Computed values

| Crystal | Space group | Functional | Result |
|---|---|---|---|
| FeRb3S3 | Cmce, no. 64 | r2SCAN | degree of elongation of the equilibrium particle shape 1.52; Wulff shape flatness 1.043; percentage of total facet area from the dominant form in the equilibrium morphology 35 %; weighted surface energy of the Wulff shape 0.22 J/m2; 5 nm particle formation energy -1.125 eV/atom; sphericity of the equilibrium crystal shape 0.85 |
| LiPRu | P4/nmm, no. 129 | r2SCAN | degree of elongation of the equilibrium particle shape 1; Wulff shape flatness 3.14; percentage of total facet area from the dominant form in the equilibrium morphology 59 %; weighted surface energy of the Wulff shape 0.94 J/m2; 5 nm particle formation energy -0.637 eV/atom; sphericity of the equilibrium crystal shape 0.75 |
| pyrochlore Hf2La2O7 | Fd-3m, no. 227 | r²SCAN+rVV10 | degree of elongation of the equilibrium particle shape 1; Wulff shape flatness 1; weighted surface energy of the Wulff shape 1.46 J/m2; 5 nm particle formation energy -3.733 eV/atom; sphericity of the equilibrium crystal shape 0.921 |
| La2O9Si3 | P63/m, no. 176 | r2SCAN | degree of elongation of the equilibrium particle shape 1.38; Wulff shape flatness 1; percentage of total facet area from the dominant form in the equilibrium morphology 37 %; weighted surface energy of the Wulff shape 1.02 J/m2; 5 nm particle formation energy -3.229 eV/atom; sphericity of the equilibrium crystal shape 0.95 |
| C4IrSc3 | C2/m, no. 12 | r2SCAN | degree of elongation of the equilibrium particle shape 1.02; Wulff shape flatness 1.25; percentage of total facet area from the dominant form in the equilibrium morphology 44 %; weighted surface energy of the Wulff shape 1.679 J/m2; 5 nm particle formation energy -0.460 eV/atom; sphericity of the equilibrium crystal shape 0.87 |
| CdNZr2 | Cmcm, no. 63 | r2SCAN | degree of elongation of the equilibrium particle shape 1.05; Wulff shape flatness 1.285; percentage of total facet area from the dominant form in the equilibrium morphology 29 %; weighted surface energy of the Wulff shape 1.54 J/m2; 5 nm particle formation energy -0.878 eV/atom; sphericity of the equilibrium crystal shape 0.91 |
| O6Sr2TeZn | C2/m, no. 12 | r2SCAN | degree of elongation of the equilibrium particle shape 1.022; Wulff shape flatness 1.06; percentage of total facet area from the dominant form in the equilibrium morphology 26 %; weighted surface energy of the Wulff shape 1.14 J/m2; 5 nm particle formation energy -2.117 eV/atom; sphericity of the equilibrium crystal shape 0.95 |
| B2BeIr5Sc2 | P4/mbm, no. 127 | r2SCAN | degree of elongation of the equilibrium particle shape 1; Wulff shape flatness 1.06; percentage of total facet area from the dominant form in the equilibrium morphology 34 %; weighted surface energy of the Wulff shape 2.46 J/m2; 5 nm particle formation energy -0.643 eV/atom; sphericity of the equilibrium crystal shape 0.96 |
| HfZn2Sn | P4/mmm | r²SCAN+rVV10 | degree of elongation of the equilibrium particle shape 1; Wulff shape flatness 1.02; weighted surface energy of the Wulff shape 1.333 J/m2; 5 nm particle formation energy -0.064 eV/atom; sphericity of the equilibrium crystal shape 0.94 |
| BeSe2Zn | I-42d, no. 122 | r²SCAN+rVV10 | degree of elongation of the equilibrium particle shape 1; Wulff shape flatness 1.01; percentage of total facet area from the dominant form in the equilibrium morphology 67 %; weighted surface energy of the Wulff shape 0.62 J/m2; 5 nm particle formation energy -0.777 eV/atom; sphericity of the equilibrium crystal shape 0.90 |
| Th2S3-type Ti2O3 | Pnma | r2SCAN | degree of elongation of the equilibrium particle shape 1.069; Wulff shape flatness 1.03; percentage of total facet area from the dominant form in the equilibrium morphology 27 %; weighted surface energy of the Wulff shape 1.58 J/m2; 5 nm particle formation energy -3.050 eV/atom; sphericity of the equilibrium crystal shape 0.94 |
| VB | Pnma | r2SCAN | degree of elongation of the equilibrium particle shape 1.04; Wulff shape flatness 1.02; percentage of total facet area from the dominant form in the equilibrium morphology 26 %; weighted surface energy of the Wulff shape 3.768 J/m2; 5 nm particle formation energy -0.641 eV/atom; sphericity of the equilibrium crystal shape 0.95 |
| AgAlHg2S4 | I-42m, no. 121 | r²SCAN+rVV10 | degree of elongation of the equilibrium particle shape 1; Wulff shape flatness 1.38; percentage of total facet area from the dominant form in the equilibrium morphology 60 %; weighted surface energy of the Wulff shape 0.407 J/m2; 5 nm particle formation energy -0.470 eV/atom; sphericity of the equilibrium crystal shape 0.90 |
| Mn7N2Zn | P4/mmm, no. 123 | r2SCAN | degree of elongation of the equilibrium particle shape 1; Wulff shape flatness 1.02; weighted surface energy of the Wulff shape 1.485 J/m2; 5 nm particle formation energy -0.210 eV/atom; sphericity of the equilibrium crystal shape 0.90 |
| FO2Rb5 | Cmcm, no. 63 | r2SCAN | degree of elongation of the equilibrium particle shape 1.046; Wulff shape flatness 1.44; weighted surface energy of the Wulff shape 0.17 J/m2; 5 nm particle formation energy -1.410 eV/atom |
| Ga2HfMn6Sn4 | P6/mmm, no. 191 | r2SCAN | degree of elongation of the equilibrium particle shape 1; Wulff shape flatness 1.15; percentage of total facet area from the dominant form in the equilibrium morphology 27 %; weighted surface energy of the Wulff shape 1.04 J/m2; 5 nm particle formation energy -0.007 eV/atom; sphericity of the equilibrium crystal shape 0.94 |